Computed values

Formula & Theory & Remark & Electron barrier [eV] & Hole barrier [eV] \\
\hline
Fm$\bar{3}$m Pb(100)/I4$_{1}$/a ZrGeO$_{4}$(001) & r2SCAN+rVV10 with HSE06 band edges & this method failed a lab check: a barrier's change between two metals on one substrate & 0.709 & 5.11 \\